Simulation summary

the reaction CH3* + O* → CH2* + OH* on Cu(111) by harmonic transition-state theory on optB88-vdW//rev-vdW-DF2 (remark: the same calculation in rev-vdW-DF2 missed its lab check on barriers) => log10 k_fwd (s⁻¹ per site, unit coverages) at 200 °C 1.6, log10 k_fwd (s⁻¹ per site, unit coverages) at 300 °C 3.6, log10 k_fwd (s⁻¹ per site, unit coverages) at 400 °C 5.0, base-10 logarithm of the per-site reverse rate constant in s⁻¹ at 300 °C and unit coverages 5.1
reaction Rh(C2H4)2(Cp)* → Rh(cyclo[CCHCHCHCH])(C2H4)2* + H* on Rh(111) precovered with 12.7 H per nm², periodic surface cell of 1.57 square nanometres by harmonic transition-state theory on rev-vdW-DF2 (remark: this method missed its lab check on clean surfaces' barriers; may be too fast, as any rise to the separated fragments isn't counted) => base-10 logarithm of the forward reaction rate constant in s⁻¹ at 200 °C 9.3, base-10 logarithm of the forward reaction rate constant in s⁻¹ at 300 °C 9.8, base-10 logarithm of the forward reaction rate constant in s⁻¹ at 400 °C 10.2
the reaction CH2C* → CH2* + C* on Si-terminated C54-TiSi2(111) by harmonic transition-state theory on rev-vdW-DF2 (remark: this method missed its lab check on barriers) => base-10 logarithm of the forward reaction rate constant in s⁻¹ at 200 °C 0.1, base-10 logarithm of the forward reaction rate constant in s⁻¹ at 300 °C 2.3, base-10 logarithm of the forward reaction rate constant in s⁻¹ at 400 °C 4.0
SiF2CH3(ads) → CH3(ads) + SiF2(ads) on IrSi(011) with Si termination, axes b < a < c by harmonic transition-state theory on r2SCAN+rVV10//rev-vdW-DF2 (remark: the same calculation in rev-vdW-DF2 missed its lab check on barriers) => base-10 logarithm of the forward reaction rate constant in s⁻¹ at 200 °C 6.6, base-10 logarithm of the forward reaction rate constant in s⁻¹ at 300 °C 7.7, base-10 logarithm of the forward reaction rate constant in s⁻¹ at 400 °C 8.5, base-10 logarithm of the per-site reverse rate constant in s⁻¹ at 300 °C and unit coverages 1.8
the reaction CCH2CH2CCCHCHC* → CCH2CH2C* + CCHCHC* on Ir(111) by harmonic transition-state theory on RPBE//rev-vdW-DF2 => base-10 logarithm of the forward reaction rate constant in s⁻¹ at 200 °C -3.0, base-10 logarithm of the forward reaction rate constant in s⁻¹ at 300 °C -0.1, base-10 logarithm of the forward reaction rate constant in s⁻¹ at 400 °C 1.9, base-10 logarithm of the per-site reverse rate constant in s⁻¹ at 300 °C and unit coverages -2.6
bond scission in SiH3I* yielding SiH3* + I* on Si-terminated TiSi(210) (axes chosen so that b < c < a) by harmonic transition-state theory on r2SCAN+rVV10//rev-vdW-DF2 (remark: the same calculation in rev-vdW-DF2 missed its lab check on barriers; it probably has a faster way to split) => base-10 logarithm of the forward reaction rate constant in s⁻¹ at 200 °C 12.3, base-10 logarithm of the forward reaction rate constant in s⁻¹ at 300 °C 12.3, base-10 logarithm of the forward reaction rate constant in s⁻¹ at 400 °C 12.3, base-10 logarithm of the per-site reverse rate constant in s⁻¹ at 300 °C and unit coverages 11.4, log₁₀ of the surface reaction probability per collision from the gas phase at 300 °C 0.0
CH3C(CH2)CH2* decomposition to tmm* and H* over Ru(10-15), tmm: trimethylenemethane by harmonic transition-state theory on optB88-vdW//rev-vdW-DF2 (remark: the same calculation in rev-vdW-DF2 missed its lab check on barriers) => base-10 logarithm of the forward reaction rate constant in s⁻¹ at 200 °C 8.0, base-10 logarithm of the forward reaction rate constant in s⁻¹ at 300 °C 8.8, base-10 logarithm of the forward reaction rate constant in s⁻¹ at 400 °C 9.4, base-10 logarithm of the per-site reverse rate constant in s⁻¹ at 300 °C and unit coverages 6.4
reaction Mo(PhEt)2* + O* → Mo(PhEt)* + cyclo[C(CH2CH3)CHCH(O)CHCHCH]* on Mo(111), PhEt: ethylbenzene by harmonic transition-state theory on r2SCAN+rVV10//rev-vdW-DF2 (remark: the same calculation in rev-vdW-DF2 missed its lab check on barriers; only an estimate, as no saddle converged) => log10 k_fwd (s⁻¹ per site, unit coverages) at 200 °C 13.0, log10 k_fwd (s⁻¹ per site, unit coverages) at 300 °C 13.1, log10 k_fwd (s⁻¹ per site, unit coverages) at 400 °C 13.1, base-10 logarithm of the per-site reverse rate constant in s⁻¹ at 300 °C and unit coverages -11.4
the reaction SiBr(CH3)3* → Si(CH3)3* + Br* on W(110) by harmonic transition-state theory on rev-vdW-DF2 (remark: this method missed its lab check on barriers) => base-10 logarithm of the forward reaction rate constant in s⁻¹ at 200 °C 9.1, base-10 logarithm of the forward reaction rate constant in s⁻¹ at 300 °C 9.7, base-10 logarithm of the forward reaction rate constant in s⁻¹ at 400 °C 10.0, base-10 logarithm of the per-site reverse rate constant in s⁻¹ at 300 °C and unit coverages -3.6, log₁₀ of the surface reaction probability per collision from the gas phase at 300 °C -0.3
the reaction Al(CH3)* + H* → Al* + CH4* on Al-terminated γ-TiAl(110) by harmonic transition-state theory on optB88-vdW//rev-vdW-DF2 (remark: the same calculation in rev-vdW-DF2 missed its lab check on barriers) => log10 k_fwd (s⁻¹ per site, unit coverages) at 200 °C -11.6, log10 k_fwd (s⁻¹ per site, unit coverages) at 300 °C -7.3, log10 k_fwd (s⁻¹ per site, unit coverages) at 400 °C -4.3, base-10 logarithm of the per-site reverse rate constant in s⁻¹ at 300 °C and unit coverages -0.4
Me-amd ligand loss from AlH(Me-amd)* to give AlH* and Me-amd* on Al3Sc(111) with Al/Sc termination, Me-amd: N,N'-dimethylacetamidinate by harmonic transition-state theory on RPBE//rev-vdW-DF2 (remark: DFT didn't follow the whole path) => base-10 logarithm of the forward reaction rate constant in s⁻¹ at 200 °C 0.6, base-10 logarithm of the forward reaction rate constant in s⁻¹ at 300 °C 2.4, base-10 logarithm of the forward reaction rate constant in s⁻¹ at 400 °C 3.7, base-10 logarithm of the per-site reverse rate constant in s⁻¹ at 300 °C and unit coverages 12.7
the reaction CHNH* → CH* + NH* on Si-terminated NiSi2(111) by harmonic transition-state theory on RPBE//rev-vdW-DF2 (remark: the surface itself rearranges) => base-10 logarithm of the forward reaction rate constant in s⁻¹ at 200 °C -6.6, base-10 logarithm of the forward reaction rate constant in s⁻¹ at 300 °C -3.1, base-10 logarithm of the forward reaction rate constant in s⁻¹ at 400 °C -0.7, base-10 logarithm of the per-site reverse rate constant in s⁻¹ at 300 °C and unit coverages 1.5
the reaction SiI2* → SiI* + I* on Si-terminated ZrSi2(021) (axes c < a < b) by harmonic transition-state theory on optB88-vdW//rev-vdW-DF2 (remark: the same calculation in rev-vdW-DF2 missed its lab check on barriers) => base-10 logarithm of the forward reaction rate constant in s⁻¹ at 200 °C 12.2, base-10 logarithm of the forward reaction rate constant in s⁻¹ at 300 °C 12.2, base-10 logarithm of the forward reaction rate constant in s⁻¹ at 400 °C 12.3, base-10 logarithm of the per-site reverse rate constant in s⁻¹ at 300 °C and unit coverages 3.7, log₁₀ of the surface reaction probability per collision from the gas phase at 300 °C 0.0
MoSi2(10-11) surface reaction SiHCl2* → SiHCl* + Cl* (hexagonal crystal structure, Si-terminated slab) by harmonic transition-state theory on optB88-vdW//rev-vdW-DF2 (remark: the same calculation in rev-vdW-DF2 missed its lab check on barriers) => base-10 logarithm of the forward reaction rate constant in s⁻¹ at 200 °C 11.6, base-10 logarithm of the forward reaction rate constant in s⁻¹ at 300 °C 11.7, base-10 logarithm of the forward reaction rate constant in s⁻¹ at 400 °C 11.8, base-10 logarithm of the per-site reverse rate constant in s⁻¹ at 300 °C and unit coverages 5.8
PtF5* -> PtF4* + F* on PtSi(011) with Si termination, in the b < a < c setting by harmonic transition-state theory on r2SCAN+rVV10//rev-vdW-DF2 (remark: the same calculation in rev-vdW-DF2 missed its lab check on barriers; the path may rise further; only an estimate, as no saddle converged; further bonds break past the saddle) => base-10 logarithm of the forward reaction rate constant in s⁻¹ at 200 °C 11.9, base-10 logarithm of the forward reaction rate constant in s⁻¹ at 300 °C 12.0, base-10 logarithm of the forward reaction rate constant in s⁻¹ at 400 °C 12.1, base-10 logarithm of the per-site reverse rate constant in s⁻¹ at 300 °C and unit coverages -15.6
reaction NbHCp2* → NbCp2* + H* on Si-terminated NbSi2(10-12) by harmonic transition-state theory on r2SCAN+rVV10//rev-vdW-DF2 (remark: the same calculation in rev-vdW-DF2 missed its lab check on barriers; the surface itself rearranges; the barrier may be far too high, as the path may not begin at the reactant's lowest pose) => base-10 logarithm of the forward reaction rate constant in s⁻¹ at 200 °C 4.3, base-10 logarithm of the forward reaction rate constant in s⁻¹ at 300 °C 5.9, base-10 logarithm of the forward reaction rate constant in s⁻¹ at 400 °C 7.0, base-10 logarithm of the per-site reverse rate constant in s⁻¹ at 300 °C and unit coverages 3.3
Ta(NH)I4(ads) → Ta(NH)I3(ads) + I(ads) on ε-TaN(10-11) (N termination) by harmonic transition-state theory on r2SCAN+rVV10//rev-vdW-DF2 (remark: the same calculation in rev-vdW-DF2 missed its lab check on barriers; a reactant or product has no intact minimum) => base-10 logarithm of the forward reaction rate constant in s⁻¹ at 200 °C 11.8, base-10 logarithm of the forward reaction rate constant in s⁻¹ at 300 °C 11.9, base-10 logarithm of the forward reaction rate constant in s⁻¹ at 400 °C 12.0
the reaction Al(CH3)2Cl* → Al(CH3)2* + Cl* on Al/Ir-terminated IrAl(110) by harmonic transition-state theory on rev-vdW-DF2 (remark: this method missed its lab check on barriers) => base-10 logarithm of the forward reaction rate constant in s⁻¹ at 200 °C 8.0, base-10 logarithm of the forward reaction rate constant in s⁻¹ at 300 °C 8.9, base-10 logarithm of the forward reaction rate constant in s⁻¹ at 400 °C 9.6, base-10 logarithm of the per-site reverse rate constant in s⁻¹ at 300 °C and unit coverages 10.5, log₁₀ of the surface reaction probability per collision from the gas phase at 300 °C 0.0
the reaction SiHOC(CH3)(CHC(CH3)(O))* → acac* + SiH* on Ru/Si-terminated CsCl-type RuSi(110), acac: acetylacetonate by harmonic transition-state theory on optB88-vdW//rev-vdW-DF2 (remark: the same calculation in rev-vdW-DF2 missed its lab check on barriers; close to its periodic image, so may depend on the cell's size) => base-10 logarithm of the forward reaction rate constant in s⁻¹ at 200 °C 4.4, base-10 logarithm of the forward reaction rate constant in s⁻¹ at 300 °C 5.8, base-10 logarithm of the forward reaction rate constant in s⁻¹ at 400 °C 6.9, base-10 logarithm of the per-site reverse rate constant in s⁻¹ at 300 °C and unit coverages 10.2
*AlCl2I → *AlClI + *Cl on theta-CuAl2(001) (Al-terminated) by harmonic transition-state theory on RPBE//rev-vdW-DF2 => base-10 logarithm of the forward reaction rate constant in s⁻¹ at 200 °C 8.9, base-10 logarithm of the forward reaction rate constant in s⁻¹ at 300 °C 9.5, base-10 logarithm of the forward reaction rate constant in s⁻¹ at 400 °C 10.0, base-10 logarithm of the per-site reverse rate constant in s⁻¹ at 300 °C and unit coverages 9.2, log₁₀ of the surface reaction probability per collision from the gas phase at 300 °C 0.0
Ni(CH3N(CH2)CH2CH2N(CH3)CH3)* dissociating to Ni* + CH3N(CH2)CH2CH2N(CH3)CH3* on NiSi(111) terminated by both Ni and Si by harmonic transition-state theory on rev-vdW-DF2 (remark: this method missed its lab check on barriers; the surface itself rearranges) => base-10 logarithm of the forward reaction rate constant in s⁻¹ at 200 °C 3.6, base-10 logarithm of the forward reaction rate constant in s⁻¹ at 300 °C 5.1, base-10 logarithm of the forward reaction rate constant in s⁻¹ at 400 °C 6.3
SiHBr(ads) → SiH(ads) + Br(ads) on Si-terminated tetragonal WSi2(112) by harmonic transition-state theory on rev-vdW-DF2 (remark: this method missed its lab check on barriers; the surface itself rearranges) => base-10 logarithm of the forward reaction rate constant in s⁻¹ at 200 °C 11.0, base-10 logarithm of the forward reaction rate constant in s⁻¹ at 300 °C 11.2, base-10 logarithm of the forward reaction rate constant in s⁻¹ at 400 °C 11.4
the reaction Mo(N(CH3)2)(NH3)* → Mo(NH3)* + N(CH3)2* on Mo/N-terminated β-Mo2N(001) by harmonic transition-state theory on RPBE//rev-vdW-DF2 => base-10 logarithm of the forward reaction rate constant in s⁻¹ at 200 °C 5.1, base-10 logarithm of the forward reaction rate constant in s⁻¹ at 300 °C 6.7, base-10 logarithm of the forward reaction rate constant in s⁻¹ at 400 °C 7.8, base-10 logarithm of the per-site reverse rate constant in s⁻¹ at 300 °C and unit coverages 9.8